{"compound": "Ba4PdO6", "space_group": "R-3c", "system": "at 600 K", "method": "DFT-r2SCAN", "phonon thermal conductivity [W/(m K)]": 1.6, "kL (no isotope scattering) [W/(m K)]": 1.6, "lattice thermal conductivity including grain-boundary scattering (100 nm grains) [W/(m K)]": 1.4, "lattice contribution to the thermal diffusivity [mm²/s]": 0.69, "CV/V [MJ/(m³ K)]": 2.29, "heat-capacity-weighted anharmonic linewidth-to-frequency ratio in percent": 5.1}
{"compound": "B", "space_group": "Pnnm", "system": "at 600 K", "method": "DFT-r2SCAN", "phonon thermal conductivity [W/(m K)]": 16, "kL (no isotope scattering) [W/(m K)]": 17, "lattice thermal conductivity including grain-boundary scattering (100 nm grains) [W/(m K)]": 10, "lattice contribution to the thermal diffusivity [mm²/s]": 3.4, "CV/V [MJ/(m³ K)]": 4.68, "heat-capacity-weighted anharmonic linewidth-to-frequency ratio in percent": 1.4}
{"compound": "KCuO2", "space_group": "Cmcm", "system": "at 300 K", "method": "DFT-r2SCAN", "lattice thermal conductivity along the a axis [W/(m K)]": 2.0, "κL along b [W/(m K)]": 3.1, "lattice thermal conductivity along the c axis [W/(m K)]": 14}
{"compound": "Ga₄SnO₇", "space_group": "Pmn2₁", "system": "at 300 K", "method": "DFT-r2SCAN", "phonon thermal conductivity [W/(m K)]": 3.7, "kL (no isotope scattering) [W/(m K)]": 3.7, "lattice thermal conductivity including grain-boundary scattering (100 nm grains) [W/(m K)]": 2.5, "lattice contribution to the thermal diffusivity [mm²/s]": 1.7, "CV/V [MJ/(m³ K)]": 2.15, "heat-capacity-weighted anharmonic linewidth-to-frequency ratio in percent": 1.7}
{"compound": "monoclinic Sr₂SiO₄", "system": "at 300 K", "method": "DFT-r2SCAN", "lattice thermal conductivity along the a axis [W/(m K)]": 1.6, "κL along b [W/(m K)]": 2.3, "lattice thermal conductivity along the c axis [W/(m K)]": 1.6}
{"compound": "As2P", "space_group": "C2/m", "system": "at 300 K", "method": "r²SCAN+rVV10", "phonon thermal conductivity [W/(m K)]": 13, "kL (no isotope scattering) [W/(m K)]": 13, "lattice thermal conductivity including grain-boundary scattering (100 nm grains) [W/(m K)]": 7.0, "lattice contribution to the thermal diffusivity [mm²/s]": 8.7, "CV/V [MJ/(m³ K)]": 1.46, "heat-capacity-weighted anharmonic linewidth-to-frequency ratio in percent": 0.57}
{"compound": "V2O2(CN2)", "space_group": "P-3m1", "system": "at 600 K", "method": "DFT-r2SCAN", "phonon thermal conductivity [W/(m K)]": 4.7, "kL (no isotope scattering) [W/(m K)]": 4.7, "lattice thermal conductivity including grain-boundary scattering (100 nm grains) [W/(m K)]": 4.1, "lattice contribution to the thermal diffusivity [mm²/s]": 1.3, "CV/V [MJ/(m³ K)]": 3.52, "heat-capacity-weighted anharmonic linewidth-to-frequency ratio in percent": 3.3}
{"compound": "Sr6MnN5", "space_group": "P63/mcm", "system": "at 600 K", "method": "DFT-r2SCAN", "phonon thermal conductivity [W/(m K)]": 1.4, "kL (no isotope scattering) [W/(m K)]": 1.4, "lattice thermal conductivity including grain-boundary scattering (100 nm grains) [W/(m K)]": 1.2, "lattice contribution to the thermal diffusivity [mm²/s]": 0.75, "CV/V [MJ/(m³ K)]": 1.93, "heat-capacity-weighted anharmonic linewidth-to-frequency ratio in percent": 7.7}
{"compound": "KPrF₄", "space_group": "Pnma", "system": "at 300 K", "method": "DFT-r2SCAN", "lattice thermal conductivity along the a axis [W/(m K)]": 2.4, "κL along b [W/(m K)]": 3.9, "lattice thermal conductivity along the c axis [W/(m K)]": 1.5}
{"compound": "In₃AsP₂", "space_group": "Cc", "system": "at 300 K", "method": "r²SCAN+rVV10", "phonon thermal conductivity [W/(m K)]": 32, "kL (no isotope scattering) [W/(m K)]": 32, "lattice thermal conductivity including grain-boundary scattering (100 nm grains) [W/(m K)]": 7.0, "lattice contribution to the thermal diffusivity [mm²/s]": 22, "CV/V [MJ/(m³ K)]": 1.45, "heat-capacity-weighted anharmonic linewidth-to-frequency ratio in percent": 0.68}
{"compound": "GaCrSe₃", "space_group": "Cmc2₁", "system": "at 600 K", "method": "r²SCAN+rVV10", "phonon thermal conductivity [W/(m K)]": 5.1, "kL (no isotope scattering) [W/(m K)]": 5.2, "lattice thermal conductivity including grain-boundary scattering (100 nm grains) [W/(m K)]": 3.3, "lattice contribution to the thermal diffusivity [mm²/s]": 2.8, "CV/V [MJ/(m³ K)]": 1.82, "heat-capacity-weighted anharmonic linewidth-to-frequency ratio in percent": 1.5}
{"compound": "Sr₃In₂P₄", "space_group": "Pnnm", "system": "at 600 K", "method": "r²SCAN+rVV10", "lattice thermal conductivity along the a axis [W/(m K)]": 1.0, "κL along b [W/(m K)]": 1.1, "lattice thermal conductivity along the c axis [W/(m K)]": 2.2}